{"formula": "Cs2PbF6", "sg": "P-3m1", "case": "at 4.5 GPa", "xc": "DFT (PBEsol)", "average volume per atom [Å³/atom]": 17.3}
{"formula": "GaAl3AsSb3", "sg": "P3m1", "xc": "DFT (PBEsol)", "bulk elastic modulus [GPa]": 55}
{"formula": "Mo2Au", "sg": "Fmmm", "xc": "DFT (PBEsol)", "D(E) averaged from about 0.4 eV below to about 0.4 eV above E_F [states/eV per atom]": 0.745, "frequency of the highest optical mode at Γ in the computed cell [cm-1]": 236.1}
{"formula": "CsYHgBr6", "sg": "P312", "case": "at 1 GPa", "xc": "DFT (r2SCAN)", "average volume per atom [Å³/atom]": 37.8}
{"formula": "RbKTe", "sg": "P4/nmm", "xc": "PET-OMat-S (machine-learned potential)", "arithmetic mean of the Voigt and Reuss shear moduli [GPa]": 5.95, "E_VRH [GPa]": 15.28, "C11 [GPa]": 20.16, "C12 [GPa]": 4.37, "C13 [GPa]": 8.82, "C33 [GPa]": 24.48}
{"formula": "K2Ba2BiSb", "sg": "P-4m2", "xc": "hybrid DFT (HSE06)", "average volume per atom [Å³/atom]": 47.8}
{"formula": "Ti2PdNiZn2In2", "sg": "P-4m2", "xc": "PET-OMat-S (machine-learned potential)", "average volume per atom [Å³/atom]": 16.1}
{"formula": "BaAuZn2Si", "sg": "I4mm", "xc": "PET-OMat-S (machine-learned potential)", "arithmetic mean of the Voigt and Reuss shear moduli [GPa]": 25.24, "E_VRH [GPa]": 66.06, "C11 [GPa]": 90.51, "C12 [GPa]": 31.98, "C13 [GPa]": 46.71, "C33 [GPa]": 87.42}
{"formula": "HfTaAl", "sg": "Ima2", "xc": "DFT (r2SCAN)", "ρ(300 K) [μΩ·cm]": 59.6}
{"formula": "LuInV2O8", "sg": "I-4m2", "xc": "DFT (PBEsol)", "⟨ε_∞⟩": 4.744, "long-wavelength refractive index n_∞ averaged over polarisation directions": 2.178, "birefringence (n_e − n_o)": 0.169}
{"formula": "Cu2HgGeTe2SSe", "sg": "Cm", "case": "+2.4% uniaxial strain along [001], other dimensions held", "xc": "DFT (r2SCAN)", "nearest-neighbor distance averaged over all atoms [Å]": 2.442, "shortest center-to-vertex distance in the Ge coordination polyhedron [Å]": 2.300, "longest Ge bond length in the first coordination shell [Å]": 2.622}
{"formula": "Ba2ScO3F", "sg": "P4/nmm", "case": "-2.4% axial strain in the [001] direction", "xc": "r²SCAN+SOC", "average volume per atom [Å³/atom]": 16.6}
{"formula": "Cu2TeI5Br", "sg": "P1", "xc": "vdW-DF2", "excess enthalpy over a mechanical mixture of R-3 Cu2TeBr6 and R-3 Cu2TeI6 [meV/atom]": 2.140}
{"formula": "LaCuGa2Al", "sg": "Imm2", "xc": "DFT (PBEsol)", "polycrystalline longitudinal sound velocity [km/s]": 4.963, "aggregate shear-wave velocity V_S [km/s]": 2.867, "elastic-constant Debye temperature T_D [K]": 357.0}
{"formula": "Al2PAsO8", "sg": "Cmmm", "xc": "M06-SX", "computed minimum direct band gap [eV]": 4.715}
{"formula": "AgYSSe", "sg": "R3m", "xc": "HISS", "remark": "without LO-TO splitting", "highest optical phonon frequency at Γ [cm-1]": 251}
{"formula": "CdPtSn2O6", "sg": "Cmmm", "case": "at 6 GPa", "xc": "hybrid DFT (HSE06)", "remark": "doubtful", "computed minimum direct band gap [eV]": 1.721}
{"formula": "ordered MgS0.5Se0.5", "sg": "I-42d", "case": "-3% (001) biaxial strain", "xc": "PET-OMAD-S+D3(BJ) (machine-learned potential)", "average volume per atom [Å³/atom]": 23.1}
{"formula": "Pb2VO4", "sg": "I4/mmm", "xc": "RPA@r²SCAN", "enthalpy of formation [eV/atom]": -1.73}
{"formula": "Ga2BP3", "sg": "Imm2", "xc": "TPSS", "remark": "doubtful: it includes the strain energy of another functional's geometry", "enthalpy of formation [eV/atom]": -0.28}
{"formula": "In2AlBP4", "sg": "Amm2", "xc": "hybrid DFT (HSE06)", "computed VBM–CBM gap [eV]": 0.99}
{"formula": "CsOsF6", "sg": "R-3m", "xc": "hybrid DFT (HSE06)", "remark": "without LO-TO splitting", "highest optical phonon frequency at Γ [cm-1]": 693}
{"formula": "BaMgAu2Zn", "sg": "F222", "xc": "DFT (PBEsol)", "average volume per atom [Å³/atom]": 23.1}
{"formula": "BaTiO3", "sg": "Amm2", "case": "[100]–[001] shear strain: +1.12%", "xc": "DFT (PBEsol)", "energy relative to the unstrained structure [meV/atom]": 0.335, "tangential stress [GPa]": 1.043}